Compound, Case, Functional, Remark, "Removal energy (at the easiest site found, with any ligands taken from the surface) [eV]"
Br/RuAl(110) with 12.0 Br atoms nm⁻² adsorbed on the originally clean surface, "removal of one surface atom as AlBr3(g), 1.00 nm² surface cell", r²SCAN+rVV10, "not checked against measurements; a rebuilt layer, which a real surface needn't reach; an upper bound; r2SCAN+rVV10's magnetism here may be an artefact", 0.99
"partially F-substituted Si(110):H (one H per top Si atom, 0.8 H nm⁻² exchanged for F)", "removal of one surface atom as SiF(g), 1.25 nm² surface cell", r²SCAN+rVV10, not checked against measurements; an upper bound, 5.61
"initially bare rutile TiO2(110), after adsorbing 2.6 HBr per nm²", "removal of one surface atom as H2O(g), 1.15 nm² cell", RPBE//r²SCAN+rVV10, not checked against measurements; an upper bound; sensitive to the slab's thickness, 1.08
"initially bare monoclinic ZrO2(-111), after replacing 5.3 O per nm² by 2 Br each", "removal of one surface atom as ZrBr4(g), 1.33 nm² cell", RPBE//r²SCAN+rVV10, "not checked against measurements; a rebuilt layer, which a real surface needn't reach; an upper bound", 0.63
"AlN(10-10), with one OH on each top Al and one H on each top N, after adsorbing 1.1 HCl per nm²", "removal of one surface atom as NH3(g), 0.93 nm² cell", r²SCAN+rVV10, not checked against measurements; an upper bound; the starting surface has a lower form, -0.30
surface formed by adsorbing HF on bare InP(110) at an areal density of 8.2 nm⁻², "removal of one surface atom as In(g), 1.47 nm² surface cell", RPBE//r²SCAN+rVV10, "not checked against measurements; a rebuilt layer, which a real surface needn't reach; an upper bound", 3.85
"platinum (110) surface, bare before adsorption, with 9.2 × 10¹⁴ Cl atoms/cm² adsorbed", "removal of one surface atom as PtCl(g), 0.87 nm² surface cell", r²SCAN+rVV10, not checked against measurements; an upper bound; its electronic state is in doubt, 5.24
"germanium (100) surface, initially bare with p(2×2) buckled dimers, with 7.8 × 10¹⁴ F atoms/cm² adsorbed", "removal of one surface atom as GeF(g), 1.28 nm² surface cell", HSE06//r²SCAN+rVV10, "not checked against measurements; a rebuilt layer, which a real surface needn't reach; an upper bound", 3.74